Within GGA-PBEsol, BrCs3I2 (P4/mmm) (biaxial ε∥ = +1%, (001) plane) is found to have a theoretical smallest direct gap of 3.857 eV.